Simulation summary

Formula & Space group & Method & E_vac − E_F [eV] \\
\hline
(102) MnFeAl2 surface & Pmmm, orthorhombic & r2SCAN meta-GGA & 4.47 \\
(111) TaVW surface & P4/nmm, tetragonal & r2SCAN meta-GGA & 4.34 \\